Simulation summary

At the r²SCAN + Landauer transport level, the Σ3 (110) twist grain boundary in CsCl-type RuAl (remark: this method missed its lab check on pure metals' clean boundaries) shows a specific resistance of 1.03 fΩ m², a ⟨R⟩, average electron reflection probability of 58.4 % and a Landauer–Büttiker conductance per unit area of 0.5664 ×10¹⁵ S/m².
At the r²SCAN+rVV10 level, the reaction Si-O + H2 → Si-H + H-O of one molecule with one Si-O bond in amorphous SiO2 containing one OH for every six silicon atoms (simulated as Si36O75H6) (one site chosen for a low-lying TS, d(Si–O) = 1.63 Å, ∠Si–O–Si = 138°, 4 O on the attacked Si, 2 Si on the leaving O) (remark: barely checked against measurements; the glass is a bond-switching model; probably about 0.2 eV too low, to judge by coupled cluster on molecules) shows a TS energy (relative to the isolated molecule and bare glass) of 2.05 eV and an energy barrier relative to the most stable pre-reaction complex at the bond of 2.16 eV.